First-principles data

crystal & system & functional & remark & Hf 4f7/2 core-level shift with respect to the substrate line [eV] \\
\hline
hydroxylated monoclinic HfO2 (001) facet with 7.6 μ-OH groups per nm² & Hf atom (in C4H12HfN2; bonded to 2 N, and to 3 O of the surface) of the adsorbed product of the step O-H* + O-Hf(NMe2)3* → (O)2Hf(NMe2)2* + HNMe2 (earlier: Hf(NMe2)4 binds at O-H and loses NMe2 as HNMe2), adsorption density 0.95 nm⁻² & PBEsol ΔSCF on r²SCAN+rVV10 geometries & its lab check passed, but had no case like this; the product may have lower forms; less sure for a transition metal in a compound & -0.45 \\